r2SCAN meta-GGA predicts that Y3PtGa3 (No. 12) has a plasma frequency of 2.68 eV, a rms Fermi velocity of 3.55 ×10⁵ m/s, a resistivity times mean free path of 27.0 ×10⁻¹⁶ Ω m², a lowest plasma frequency of 1.77 eV, a highest plasma frequency of 3.71 eV and a resistivity times mean free path along best axis of 15.3 ×10⁻¹⁶ Ω m².

r2SCAN meta-GGA gives Hf5Al11 (No. 99) a plasma frequency of 3.54 eV, a rms Fermi velocity of 5.10 ×10⁵ m/s, a resistivity times mean free path of 21.1 ×10⁻¹⁶ Ω m², a lowest plasma frequency of 1.97 eV, a highest plasma frequency of 4.11 eV and a resistivity times mean free path along best axis of 15.8 ×10⁻¹⁶ Ω m².

r2SCAN+rVV10 gives Ba2IrIn (No. 8) a plasma frequency of 2.66 eV, a rms Fermi velocity of 3.54 ×10⁵ m/s, a resistivity times mean free path of 27.5 ×10⁻¹⁶ Ω m², a lowest plasma frequency of 2.17 eV, a highest plasma frequency of 3.16 eV and a resistivity times mean free path along best axis of 20.9 ×10⁻¹⁶ Ω m².

r2SCAN+rVV10 predicts that Ti3Te2 (I4/mmm) has a plasma frequency of 1.93 eV, a rms Fermi velocity of 2.16 ×10⁵ m/s, a resistivity times mean free path of 31.6 ×10⁻¹⁶ Ω m², a lowest plasma frequency of 0.93 eV, a highest plasma frequency of 2.27 eV and a resistivity times mean free path along best axis of 23.4 ×10⁻¹⁶ Ω m².

r2SCAN meta-GGA gives Hf2ZnAl5 (No. 55) a plasma frequency of 5.25 eV, a rms Fermi velocity of 7.69 ×10⁵ m/s, a resistivity times mean free path of 15.1 ×10⁻¹⁶ Ω m², a lowest plasma frequency of 5.17 eV, a highest plasma frequency of 5.38 eV and a resistivity times mean free path along best axis of 14.9 ×10⁻¹⁶ Ω m².

r2SCAN meta-GGA predicts that Y4Rh3Au (No. 123) has a plasma frequency of 5.34 eV, a rms Fermi velocity of 6.09 ×10⁵ m/s, a resistivity times mean free path of 12.0 ×10⁻¹⁶ Ω m², a lowest plasma frequency of 4.88 eV, a highest plasma frequency of 5.56 eV and a resistivity times mean free path along best axis of 11.7 ×10⁻¹⁶ Ω m².

r2SCAN meta-GGA predicts that CrRu3Si2 (No. 123) has a plasma frequency of 4.15 eV, a rms Fermi velocity of 4.39 ×10⁵ m/s, a resistivity times mean free path of 16.4 ×10⁻¹⁶ Ω m², a lowest plasma frequency of 2.67 eV, a highest plasma frequency of 4.71 eV and a resistivity times mean free path along best axis of 12.6 ×10⁻¹⁶ Ω m².

r2SCAN meta-GGA gives MgCu3Zn3 (No. 176) a plasma frequency of 7.10 eV, a rms Fermi velocity of 9.94 ×10⁵ m/s, a resistivity times mean free path of 10.1 ×10⁻¹⁶ Ω m², a lowest plasma frequency of 6.51 eV, a highest plasma frequency of 8.14 eV and a resistivity times mean free path along best axis of 8.26 ×10⁻¹⁶ Ω m².

r2SCAN meta-GGA predicts that MoNiPd4 (No. 10) has a plasma frequency of 4.59 eV, a rms Fermi velocity of 3.75 ×10⁵ m/s, a resistivity times mean free path of 9.77 ×10⁻¹⁶ Ω m², a lowest plasma frequency of 2.87 eV, a highest plasma frequency of 5.77 eV and a resistivity times mean free path along best axis of 6.34 ×10⁻¹⁶ Ω m².

r2SCAN meta-GGA predicts that LaMgPd4 (No. 216) has a plasma frequency of 3.87 eV, a rms Fermi velocity of 4.88 ×10⁵ m/s and a resistivity times mean free path of 16.6 ×10⁻¹⁶ Ω m².

r2SCAN meta-GGA gives SrPtAg (No. 14) a plasma frequency of 2.79 eV, a rms Fermi velocity of 5.25 ×10⁵ m/s, a resistivity times mean free path of 36.5 ×10⁻¹⁶ Ω m², a lowest plasma frequency of 2.40 eV, a highest plasma frequency of 3.19 eV and a resistivity times mean free path along best axis of 27.1 ×10⁻¹⁶ Ω m².

r2SCAN+rVV10 predicts that CsTl2Br4 (No. 63) has a plasma frequency of 1.79 eV, a rms Fermi velocity of 2.92 ×10⁵ m/s, a resistivity times mean free path of 47.5 ×10⁻¹⁶ Ω m², a lowest plasma frequency of 0.29 eV, a highest plasma frequency of 2.55 eV and a resistivity times mean free path along best axis of 25.5 ×10⁻¹⁶ Ω m².

r2SCAN meta-GGA predicts that ScTi2B6 (P6/mmm) has a plasma frequency of 5.05 eV, a rms Fermi velocity of 6.75 ×10⁵ m/s, a resistivity times mean free path of 13.2 ×10⁻¹⁶ Ω m², a lowest plasma frequency of 4.72 eV, a highest plasma frequency of 5.21 eV and a resistivity times mean free path along best axis of 12.4 ×10⁻¹⁶ Ω m².

r2SCAN meta-GGA gives SrPdBN (No. 129) a plasma frequency of 0.73 eV, a rms Fermi velocity of 2.53 ×10⁵ m/s, a resistivity times mean free path of 248 ×10⁻¹⁶ Ω m², a lowest plasma frequency of 0.60 eV, a highest plasma frequency of 0.78 eV and a resistivity times mean free path along best axis of 217 ×10⁻¹⁶ Ω m².

r2SCAN meta-GGA gives Zn5GaAl2 (No. 55) a plasma frequency of 10.66 eV, a rms Fermi velocity of 15.3 ×10⁵ m/s, a resistivity times mean free path of 6.86 ×10⁻¹⁶ Ω m², a lowest plasma frequency of 10.11 eV, a highest plasma frequency of 11.26 eV and a resistivity times mean free path along best axis of 6.14 ×10⁻¹⁶ Ω m².

r2SCAN meta-GGA gives KAu3Sn3 (No. 59) a plasma frequency of 4.21 eV, a rms Fermi velocity of 7.07 ×10⁵ m/s, a resistivity times mean free path of 21.0 ×10⁻¹⁶ Ω m², a lowest plasma frequency of 3.70 eV, a highest plasma frequency of 4.71 eV and a resistivity times mean free path along best axis of 18.0 ×10⁻¹⁶ Ω m².

r2SCAN meta-GGA predicts that ErFeC2 (No. 38) has a plasma frequency of 3.06 eV, a rms Fermi velocity of 3.27 ×10⁵ m/s, a resistivity times mean free path of 18.4 ×10⁻¹⁶ Ω m², a lowest plasma frequency of 2.36 eV, a highest plasma frequency of 3.69 eV and a resistivity times mean free path along best axis of 13.0 ×10⁻¹⁶ Ω m².

r2SCAN meta-GGA gives CaAg6Sn2 (No. 123) a plasma frequency of 5.36 eV, a rms Fermi velocity of 9.50 ×10⁵ m/s, a resistivity times mean free path of 16.9 ×10⁻¹⁶ Ω m², a lowest plasma frequency of 5.35 eV, a highest plasma frequency of 5.37 eV and a resistivity times mean free path along best axis of 16.4 ×10⁻¹⁶ Ω m².

r2SCAN meta-GGA gives Mg4Au5Sn (No. 123) a plasma frequency of 6.81 eV, a rms Fermi velocity of 11.1 ×10⁵ m/s, a resistivity times mean free path of 12.4 ×10⁻¹⁶ Ω m², a lowest plasma frequency of 6.29 eV, a highest plasma frequency of 7.06 eV and a resistivity times mean free path along best axis of 11.7 ×10⁻¹⁶ Ω m².

r2SCAN meta-GGA gives Au2SnGe (R-3m) a plasma frequency of 9.72 eV, a rms Fermi velocity of 13.1 ×10⁵ m/s, a resistivity times mean free path of 7.03 ×10⁻¹⁶ Ω m², a lowest plasma frequency of 9.66 eV, a highest plasma frequency of 9.74 eV and a resistivity times mean free path along best axis of 6.89 ×10⁻¹⁶ Ω m².

r2SCAN meta-GGA predicts that Pd6Pt3Al (No. 11) has a plasma frequency of 3.49 eV, a rms Fermi velocity of 2.53 ×10⁵ m/s, a resistivity times mean free path of 12.0 ×10⁻¹⁶ Ω m², a lowest plasma frequency of 3.37 eV, a highest plasma frequency of 3.63 eV and a resistivity times mean free path along best axis of 10.9 ×10⁻¹⁶ Ω m².

r2SCAN meta-GGA predicts that Ce2PaO6 (No. 71) has a plasma frequency of 0.89 eV, a rms Fermi velocity of 0.88 ×10⁵ m/s, a resistivity times mean free path of 57.3 ×10⁻¹⁶ Ω m², a lowest plasma frequency of 0.26 eV, a highest plasma frequency of 1.38 eV and a resistivity times mean free path along best axis of 23.8 ×10⁻¹⁶ Ω m².

r2SCAN meta-GGA predicts that BaAuGaGe2 (No. 119) has a plasma frequency of 3.88 eV, a rms Fermi velocity of 7.91 ×10⁵ m/s, a resistivity times mean free path of 27.6 ×10⁻¹⁶ Ω m², a lowest plasma frequency of 3.61 eV, a highest plasma frequency of 4.00 eV and a resistivity times mean free path along best axis of 25.9 ×10⁻¹⁶ Ω m².

r2SCAN meta-GGA gives Sc3CoRu2Ga3 (No. 189) a plasma frequency of 3.41 eV, a rms Fermi velocity of 3.28 ×10⁵ m/s, a resistivity times mean free path of 15.8 ×10⁻¹⁶ Ω m², a lowest plasma frequency of 2.81 eV, a highest plasma frequency of 4.38 eV and a resistivity times mean free path along best axis of 9.51 ×10⁻¹⁶ Ω m².